DFT results

formula  symmetry  case  functional  remark  defect formation energy [eV]
La₂Rh₄AlGe₃  P4̄m2, tetragonal  neutral vacancy on the Al sublattice (V_Al), 40-atom cell, from the pure elements  r2SCAN+SOC  doubtful: it includes the strain energy of another functional's geometry  1.7